Computed values

[GGA-PBE] orthorhombic HfGe2SiO8 (space group Pmmm): length of lattice vector a = 2.939 Å, lattice constant b = 6.367 Å, c-axis length = 6.500 Å
[GGA-PBE] hexagonal GdCl3, (0001) facet, 4.1 Å thick layer: VBM depth below vacuum = 8.11 eV
[DFT-LDA] RuNiAl2 (space group Fm-3m): density of states within about 0.4 eV of the Fermi energy = 0.378 states/eV per atom
[HSE06@PBE] tetragonal HfGeO4 (space group I-4m2), (100) facet, 7.7 Å thick layer: theoretical minimum direct energy gap = 4.611 eV
[vdW-DF-cx] cubic Zn4SnSiO8 (space group F-43m) (remark: doubtful): reciprocal of the direction-averaged inverse hole effective mass = 2.362 mₑ
[SevenNet-0 (machine-learned potential)] hexagonal GeSb4Te7, neutral Sb vacancy defect (site 1 of 2), 36-atom supercell, referenced to the pure elements (remark: doubtful: it includes the strain energy of another functional's geometry): energy of formation = 0.87 eV
[PET-OMat-S (machine-learned potential)] monoclinic Mo3Co3Sn2Si2 (space group Pm): shear modulus (VRH average) = 56.42 GPa, isotropic Young's modulus in the Voigt–Reuss–Hill (VRH) scheme = 150.7 GPa, max. Γ phonon freq. (computed cell) = 481.7 cm^-1, Poisson's ratio (Voigt–Reuss–Hill average) = 0.336, isotropic aggregate V_P = 5.303 km s⁻¹, aggregate shear-wave velocity V_S = 2.636 km s⁻¹
[GGA-PBEsol] Ge3Si (space group P1), As substituting for Ge (site 1 of 9), 1 in 27: length of lattice vector a = 3.979 Å, lattice constant b = 7.984 Å, c-axis length = 8.879 Å, ⟨d_NN⟩ (dopant site, 4-fold coordination) = 2.487 Å, change in average atomic volume = 0.659 %
[GGA-PBE] rhombohedral ordered HgS0.5Te0.5 (space group R3m): density of states within about 0.2 eV of the Fermi energy = 0.072 states/eV per atom
[DFT-LDA] NiAl2 (space group Immm), (001) surface, 8.0 Å film: theoretical VBM–CBM gap = 0.00 eV
[optB88-vdW] monoclinic ordered In0.5Ga0.5P (space group Pm), neutral In vacancy defect (site 2 of 3), 24-atom host supercell (remark: doubtful): total spin moment per cell = 0.187 Bohr magnetons, max. atomic spin moment m_s = 0.119 Bohr magnetons
[PET-OMAD-S+D3(BJ) (machine-learned potential)] P-Cu2WS4, isolated sheet, layer number N = 1: formation energy per atom = -0.31 eV atom⁻¹